r2SCAN meta-GGA gives YMg₃Au₂ intermetallic (space group Pmc2₁) a mean atoms-in-molecules (AIM) basin volume for Y of 16.7 Å3, a mean atoms-in-molecules (AIM) basin volume for Mg of 7.5 Å3 and a mean atoms-in-molecules (AIM) basin volume for Au of 44.2 Å3.
r2SCAN meta-GGA predicts that the chromium selenide Cr₂Se₃ (space group P3̄1c) has a mean atoms-in-molecules (AIM) basin volume for Cr of 10.7 Å3 and a mean atoms-in-molecules (AIM) basin volume for Se of 27.0 Å3.
r2SCAN meta-GGA gives MnFe₂ intermetallic (space group I4₁/amd) a mean atoms-in-molecules (AIM) basin volume for Mn of 12.5 Å3 and a mean atoms-in-molecules (AIM) basin volume for Fe of 13.0 Å3.
r2SCAN meta-GGA predicts that Pd2Pt5Ag (space group Pbam) has a mean atoms-in-molecules (AIM) basin volume for Pd of 14.0 Å3, a mean atoms-in-molecules (AIM) basin volume for Pt of 16.2 Å3 and a mean atoms-in-molecules (AIM) basin volume for Ag of 13.8 Å3.
r²SCAN+U predicts that SrTi4O8 (space group P-1) has a mean atoms-in-molecules (AIM) basin volume for Sr of 19.4 Å3, a mean atoms-in-molecules (AIM) basin volume for Ti of 7.8 Å3 and a mean atoms-in-molecules (AIM) basin volume for O of 15.7 Å3.
r2SCAN meta-GGA predicts that Ag₅Al₇ intermetallic (space group Pmm2) has a mean atoms-in-molecules (AIM) basin volume for Ag of 19.5 Å3 and a mean atoms-in-molecules (AIM) basin volume for Al of 14.2 Å3.
r²SCAN+U predicts that the zinc cobalt fluoride ZnCoF₅ (space group P1̄) has a mean atoms-in-molecules (AIM) basin volume for Zn of 8.8 Å3, a mean atoms-in-molecules (AIM) basin volume for Co of 7.3 Å3 and a mean atoms-in-molecules (AIM) basin volume for F of 13.8 Å3.
r²SCAN+rVV10 gives Be₂(AsO₄)(OH)·2H₂O (space group P2₁/c) a mean atoms-in-molecules (AIM) basin volume for Be of 1.4 Å3, a mean atoms-in-molecules (AIM) basin volume for H of 1.7 Å3, a mean atoms-in-molecules (AIM) basin volume for As of 7.6 Å3 and a mean atoms-in-molecules (AIM) basin volume for O of 17.0 Å3.
r2SCAN meta-GGA predicts that the scandium hafnium nitride ScHf₆N₈ (space group Fm3̄m) has a mean atoms-in-molecules (AIM) basin volume for Sc of 7.9 Å3, a mean atoms-in-molecules (AIM) basin volume for Hf of 10.9 Å3 and a mean atoms-in-molecules (AIM) basin volume for N of 13.4 Å3.
r2SCAN meta-GGA predicts that La₂Ir₂Si₂B (space group C2/m) has a mean atoms-in-molecules (AIM) basin volume for La of 21.8 Å3, a mean atoms-in-molecules (AIM) basin volume for Ir of 24.1 Å3, a mean atoms-in-molecules (AIM) basin volume for Si of 17.5 Å3 and a mean atoms-in-molecules (AIM) basin volume for B of 10.2 Å3.
r²SCAN+rVV10 gives the rubidium barium copper chloride RbBaCuCl₄ (space group P2₁/m) a mean atoms-in-molecules (AIM) basin volume for Rb of 28.1 Å3, a mean atoms-in-molecules (AIM) basin volume for Ba of 25.9 Å3, a mean atoms-in-molecules (AIM) basin volume for Cu of 14.2 Å3 and a mean atoms-in-molecules (AIM) basin volume for Cl of 31.6 Å3.
r2SCAN meta-GGA predicts that the tantalum tungsten boride TaWB (space group Cmcm) has a mean atoms-in-molecules (AIM) basin volume for Ta of 12.4 Å3, a mean atoms-in-molecules (AIM) basin volume for W of 16.7 Å3 and a mean atoms-in-molecules (AIM) basin volume for B of 9.3 Å3.
r2SCAN meta-GGA predicts that MgAgGa₃ intermetallic (space group P2₁/m) has a mean atoms-in-molecules (AIM) basin volume for Mg of 7.0 Å3, a mean atoms-in-molecules (AIM) basin volume for Ag of 23.3 Å3 and a mean atoms-in-molecules (AIM) basin volume for Ga of 20.0 Å3.
r2SCAN meta-GGA gives MgP4O11 (space group Cmce) a mean atoms-in-molecules (AIM) basin volume for Mg of 4.7 Å3, a mean atoms-in-molecules (AIM) basin volume for P of 2.9 Å3 and a mean atoms-in-molecules (AIM) basin volume for O of 16.9 Å3.
r²SCAN+rVV10 predicts that Rb2PtI2Br4 (space group I4/mmm) has a mean atoms-in-molecules (AIM) basin volume for Rb of 28.7 Å3, a mean atoms-in-molecules (AIM) basin volume for Pt of 16.8 Å3, a mean atoms-in-molecules (AIM) basin volume for I of 43.1 Å3 and a mean atoms-in-molecules (AIM) basin volume for Br of 35.7 Å3.
r2SCAN meta-GGA gives the barium palladium silicide BaPdSi (space group P2₁/c) a mean atoms-in-molecules (AIM) basin volume for Ba of 28.1 Å3, a mean atoms-in-molecules (AIM) basin volume for Pd of 25.3 Å3 and a mean atoms-in-molecules (AIM) basin volume for Si of 24.1 Å3.
r2SCAN meta-GGA predicts that Sr₂Ag₇Al₁₂ intermetallic (space group P6̄) has a mean atoms-in-molecules (AIM) basin volume for Sr of 19.0 Å3, a mean atoms-in-molecules (AIM) basin volume for Ag of 28.4 Å3 and a mean atoms-in-molecules (AIM) basin volume for Al of 13.5 Å3.
r2SCAN meta-GGA predicts that Y₂CoSn₆ intermetallic (space group Cmmm) has a mean atoms-in-molecules (AIM) basin volume for Y of 17.3 Å3, a mean atoms-in-molecules (AIM) basin volume for Co of 14.7 Å3 and a mean atoms-in-molecules (AIM) basin volume for Sn of 28.0 Å3.
r2SCAN meta-GGA predicts that the thallium aluminum titanium oxide TlAlTiO₄ (space group Imm2) has a mean atoms-in-molecules (AIM) basin volume for Tl of 33.4 Å3, a mean atoms-in-molecules (AIM) basin volume for Al of 3.6 Å3, a mean atoms-in-molecules (AIM) basin volume for Ti of 8.4 Å3 and a mean atoms-in-molecules (AIM) basin volume for O of 18.4 Å3.
r2SCAN meta-GGA gives Ca2MgZn7 (space group P-4m2) a mean atoms-in-molecules (AIM) basin volume for Ca of 14.8 Å3, a mean atoms-in-molecules (AIM) basin volume for Mg of 7.8 Å3 and a mean atoms-in-molecules (AIM) basin volume for Zn of 22.3 Å3.
r2SCAN meta-GGA predicts that the potassium palladium hydride K₃Pd₂H₄ (space group Cmcm) has a mean atoms-in-molecules (AIM) basin volume for K of 23.6 Å3, a mean atoms-in-molecules (AIM) basin volume for Pd of 27.8 Å3 and a mean atoms-in-molecules (AIM) basin volume for H of 8.8 Å3.
r2SCAN meta-GGA predicts that Ba5Ag2In (space group I4/mcm) has a mean atoms-in-molecules (AIM) basin volume for Ba of 37.3 Å3, a mean atoms-in-molecules (AIM) basin volume for Ag of 41.9 Å3 and a mean atoms-in-molecules (AIM) basin volume for In of 65.1 Å3.
r2SCAN meta-GGA predicts that SmHP₄O₁₂ (space group P1̄) has a mean atoms-in-molecules (AIM) basin volume for Sm of 15.4 Å3, a mean atoms-in-molecules (AIM) basin volume for H of 1.4 Å3, a mean atoms-in-molecules (AIM) basin volume for P of 2.8 Å3 and a mean atoms-in-molecules (AIM) basin volume for O of 16.5 Å3.
r2SCAN meta-GGA predicts that Ag₂In₄Ga intermetallic (space group C2/m) has a mean atoms-in-molecules (AIM) basin volume for Ag of 20.3 Å3, a mean atoms-in-molecules (AIM) basin volume for In of 24.4 Å3 and a mean atoms-in-molecules (AIM) basin volume for Ga of 20.5 Å3.
r²SCAN+rVV10 gives the lanthanum scandium selenide La₃ScSe₆ (space group Cmc2₁) a mean atoms-in-molecules (AIM) basin volume for La of 22.2 Å3, a mean atoms-in-molecules (AIM) basin volume for Sc of 12.8 Å3 and a mean atoms-in-molecules (AIM) basin volume for Se of 36.7 Å3.
r2SCAN meta-GGA gives La2RhAgGa (space group P21/m) a mean atoms-in-molecules (AIM) basin volume for La of 24.6 Å3, a mean atoms-in-molecules (AIM) basin volume for Rh of 24.6 Å3, a mean atoms-in-molecules (AIM) basin volume for Ag of 29.3 Å3 and a mean atoms-in-molecules (AIM) basin volume for Ga of 20.0 Å3.
r2SCAN meta-GGA predicts that the lutetium zirconium germanide LuZrGe₄ (space group Amm2) has a mean atoms-in-molecules (AIM) basin volume for Lu of 14.6 Å3, a mean atoms-in-molecules (AIM) basin volume for Zr of 14.7 Å3 and a mean atoms-in-molecules (AIM) basin volume for Ge of 21.3 Å3.
r²SCAN+U predicts that CaNiP4O12 (space group C2/c) has a mean atoms-in-molecules (AIM) basin volume for Ca of 11.8 Å3, a mean atoms-in-molecules (AIM) basin volume for Ni of 8.8 Å3, a mean atoms-in-molecules (AIM) basin volume for P of 2.9 Å3 and a mean atoms-in-molecules (AIM) basin volume for O of 16.0 Å3.
r2SCAN meta-GGA predicts that the silver bismuth indium sulfide Ag₄Bi₃InS₈ (space group R3̄m) has a mean atoms-in-molecules (AIM) basin volume for Ag of 18.8 Å3, a mean atoms-in-molecules (AIM) basin volume for Bi of 21.4 Å3, a mean atoms-in-molecules (AIM) basin volume for In of 16.0 Å3 and a mean atoms-in-molecules (AIM) basin volume for S of 23.9 Å3.
r²SCAN+U+rVV10 gives the scandium vanadium chloride ScVCl₆ (space group C2/c) a mean atoms-in-molecules (AIM) basin volume for Sc of 9.5 Å3, a mean atoms-in-molecules (AIM) basin volume for V of 9.3 Å3 and a mean atoms-in-molecules (AIM) basin volume for Cl of 29.2 Å3.
r2SCAN meta-GGA predicts that the titanium vanadium nitride TiV₃N₄ (space group Pm3̄m) has a mean atoms-in-molecules (AIM) basin volume for Ti of 7.3 Å3, a mean atoms-in-molecules (AIM) basin volume for V of 7.7 Å3 and a mean atoms-in-molecules (AIM) basin volume for N of 10.6 Å3.
r2SCAN meta-GGA gives RuS₃O₉ (space group Cc) a mean atoms-in-molecules (AIM) basin volume for Ru of 12.5 Å3, a mean atoms-in-molecules (AIM) basin volume for S of 7.4 Å3 and a mean atoms-in-molecules (AIM) basin volume for O of 15.2 Å3.